First-principles data

HSE06 ΔSCF on r2SCAN geometries run on 2H-moly disulfide (P6₃/mmc), Ti_{Mo}-Se_{S} pair, 2H polytype, at the measured lattice, charge -2, atom: Mo with 5 S at 2.39 to 2.40 Å and 1 Se at 2.52 Å, 2.5 Å from the defect (remark: such values missed their lab check, which had only other elements) finished: core-level Mo 3d binding-energy shift (relative to the perfect crystal) = -1.09 eV